## Rb3CuTe2 (R-3c)
r2SCAN+rVV10 results
mean atoms-in-molecules (AIM) basin volume for Rb: 33.3 Å^3
mean atoms-in-molecules (AIM) basin volume for Cu: 31.2 Å^3
mean atoms-in-molecules (AIM) basin volume for Te: 61.8 Å^3

## C16H16BeN2O3 (P-1)
r2SCAN+rVV10 results
mean atoms-in-molecules (AIM) basin volume for N: 13.0 Å^3
mean atoms-in-molecules (AIM) basin volume for H: 5.9 Å^3
mean atoms-in-molecules (AIM) basin volume for Be: 1.4 Å^3
mean atoms-in-molecules (AIM) basin volume for C: 10.4 Å^3
mean atoms-in-molecules (AIM) basin volume for O: 17.3 Å^3